DFT-r2SCAN run on LuNpF8 [P422] finished: computed E_gap = 0.91 eV
DFT-r2SCAN run on Te2O5 [P2_1] finished: net spin moment = 0.00 μB/atom